1. Cu atom occupying one Al site at a Σ11 (113)/[1-10] symmetric tilt grain boundary in Cu3Au-type Al3Sc, Al-site substitution at the site of greatest compression, GB area per solute 1.11 nm²: r2SCAN (remark: not checked against measurements) bulk-to-segregation-site energy difference for the solute, substitutional in bulk Al3Sc as reference (negative = exothermic segregation) 0.21 eV